Simulation summary

* As₂Si (C2/m): r2SCAN+rVV10 computed band gap E_g 0.6 eV
* HgZnSe (Hg content 37.1%) (F4̄3m), random-alloy phase: HSE06 hybrid DFT computed band gap E_g 1.3 eV